DFT results

crystal & space group & system & method & remark & result & measured \\
\hline
O6 Sn1 Sr1 Zr2 & R3, No. 146 & pressure: 4 GPa & DD-r2SCANH & - & theoretical minimum direct band gap 4.628 eV & - \\
O2 Sr1 & I4/mmm, No. 139 & - & HSE & - & unit cell dimension a 3.547 Å; unit cell dimension c 6.706 Å; density 4.709 g/cm^3; mean nearest-neighbor separation 1.855 Å; d$_{min}$(O–first shell) 1.476 Å; longest O bond length in the first coordination shell 1.476 Å & a = 3.568, c = 6.616 Å (tetragonal), density 4.78 g/cm³ \\
CdSiAsN & I212121 & - & HSE & doubtful: it includes the strain energy of another functional's geometry & ΔE$_{f}$ -0.2 eV atom⁻¹ & - \\
Cu2HgSnTe4 & I-4 & - & GGA-PBEsol & - & ΔE$_{f}$ -0.1 eV atom⁻¹ & - \\